Simulation summary

According to r2SCAN meta-GGA, TaMo₂C₂ (tantalum molybdenum carbide) in R3̄m, rhombohedral has a bulk modulus B of 300 GPa. At the HSE06 hybrid DFT level, BrCs₅I₄ in I4/m, tetragonal shows a calculated minimum vertical gap between the valence and conduction bands of 4.87 eV, a density of 3.59 g/cm3 and an E_compound − E_competing phases of 5 meV atom⁻¹. At the r2SCAN meta-GGA level, AcBiTe (actinium bismuth telluride) in Pnma, orthorhombic (remark: the crystal is unstable) shows an energy change ΔE on giving off solid Te of 1.57 eV per atom. According to r2SCAN+rVV10, LiAlZr₂S₆ (lithium aluminum zirconium sulfide) in P3̄1m, trigonal has a ΔEf of -1.61 eV per atom. According to r2SCAN meta-GGA, K2Zn6O7 in P42/mnm has a density of 4.98 g/cm3, an E_compound − E_competing phases of 5 meV atom⁻¹ and an E_coh per atom of 3.63 eV per atom. According to r2SCAN+rVV10, Mn3O2Cl2 in R-3m has a density of 4.28 g/cm3 and an E_coh per atom of 4.39 eV per atom. At the a fit to the RPA's screening (on r2SCAN's bands) level, P₂Se₆Sn in R3, rhombohedral shows an inverse screening length of 1.20 Å⁻¹. According to DFT (PBE), NaYIn₂F₆ (sodium yttrium indium fluoride) in Fm3̄m, cubic has a magnetic moment per atom of 0.00 Bohr magnetons per atom. At the r2SCAN+rVV10 level, In₂ZrBr₆ (indium zirconium bromide) in Fm3̄m, cubic shows a ΔEf of -1.22 eV per atom. At the HSE06 hybrid DFT level, CsMgCuC₄ (cesium magnesium copper carbide) in I4̄m2, tetragonal shows a calculated minimum vertical gap between the valence and conduction bands of 3.68 eV. At the r2SCAN meta-GGA level, CaRhSn₂ intermetallic in Cmcm, orthorhombic shows a density of 7.11 g/cm3, an E_coh per atom of 4.21 eV per atom and a D(EF) of 0.35 per eV per atom. At the r2SCAN meta-GGA level, SrPt₂AuGa₂ intermetallic in Cmmm, orthorhombic shows a ΔEf of -0.78 eV per atom. At the DFT (PBE) level, CeGdAl₂O₆ (cerium gadolinium aluminum oxide) in Pmc2₁, orthorhombic shows a magnetic moment per atom of 0.60 Bohr magnetons per atom. According to r2SCAN0, K₃AcBr₆ (potassium actinium bromide) in C2/m, monoclinic has a ΔEf of -2.20 eV per atom. According to HSE06 hybrid DFT, BiCu₂In₃Te₄ (bismuth copper indium telluride) in I4̄m2, tetragonal has a calculated minimum vertical gap between the valence and conduction bands of 0.31 eV, a density of 6.15 g/cm3 and an E_compound − E_competing phases of 15 meV atom⁻¹. According to DFT (PBE), MnV₂O₆ (manganese vanadium oxide) in I4/mmm, tetragonal has a highest magnetic moment on any atom of 3.60 μ_B, a saturation magnetisation μ_0M_s of 0.00 T and an energy change from FM to the most stable non-FM ordering of -27 meV per magnetic atom.